Calculated properties

1. BaLuCuSe₃ (space group Cmcm): PBEsol (remark: doubtful) average electronic part of the relative permittivity 8.011, direction-averaged n(0) 2.830
2. BaLuF₅ (space group P4/mmm): HLE16 average electronic part of the relative permittivity 2.279, direction-averaged n(0) 1.510, linear birefringence (e-ray index minus o-ray index) -0.034
3. Cs2K2OI2 (space group I4/mmm): PBEsol average electronic part of the relative permittivity 3.150, direction-averaged n(0) 1.775
4. Ti2Pd2GeSi (space group R3m), +1.2% biaxial strain in the (0001) plane: r²SCAN (remark: doubtful) average electronic part of the relative permittivity 19.83, direction-averaged n(0) 4.453
5. BeCdSi₂As₄ (space group I4̄): PBEsol (remark: doubtful) average electronic part of the relative permittivity 12.63, Tr(κ_L)/3 at 300 K 16.31 W/m-K, lattice thermal conductivity κ_⊥ (normal to c) at 300 K 17.38 W/m-K, c-axis lattice thermal conductivity at 300 K 14.18 W/m-K, directionally averaged lattice thermal conductivity at 300 K without isotope scattering 16.76 W/m-K, direction-averaged n(0) 3.554
6. RbScTe2 (space group P63/mmc), +0.8% biaxial strain in the (0001) plane: EV93 average electronic part of the relative permittivity 7.178, direction-averaged n(0) 2.679
7. Cu₂ScAlCl₈ (space group C2): r²SCAN average electronic part of the relative permittivity 3.152, direction-averaged n(0) 1.775
8. Rb₂Cd₂OSe₂ (space group C2/m): r²SCAN average electronic part of the relative permittivity 4.529, direction-averaged n(0) 2.128
9. Li₂MgGeSe₂S₂ (space group C2): PBEsol average electronic part of the relative permittivity 5.021, direction-averaged n(0) 2.241
10. ZnGaPO (space group Pca2₁): AK13 average electronic part of the relative permittivity 6.259, direction-averaged n(0) 2.502
11. Na₂LiVS₂Se₂ (space group P2): r²SCAN average electronic part of the relative permittivity 2.682, direction-averaged n(0) 1.638
12. Rh2O3(II)-type Ga₂O₃: r2SCAN+D3(BJ)-ATM average electronic part of the relative permittivity 4.207, direction-averaged n(0) 2.051 [measured: Ga2O3 (C2/m): refractive index = 1.93; Ga2O3 (β, C2/m): electronic permittivity = 3.57]
13. RbCuSe (space group I4/mmm): r²SCAN average electronic part of the relative permittivity 3.384, direction-averaged n(0) 1.839
14. BiSbNb₂O₈ (space group P1̄): PBEsol average electronic part of the relative permittivity 6.328, direction-averaged n(0) 2.515
15. Mg₂LiCuV₂O₈ (space group Amm2): r²SCAN average electronic part of the relative permittivity 4.428, direction-averaged n(0) 2.104
16. Li₄CuNF₂ (space group Immm): AK13 average electronic part of the relative permittivity 3.362, direction-averaged n(0) 1.833